Task: estimate the EAM (force field) result for Co₂Pd₂Ni₃ (R3m, No. 160).
Answer: Hill-averaged shear modulus GH 59.88 GPa, E_Hill 160.0 GPa, elastic tensor component C11 258.5 GPa, elastic tensor component C12 121.3 GPa, elastic tensor component C13 105.0 GPa and elastic tensor component C33 281.6 GPa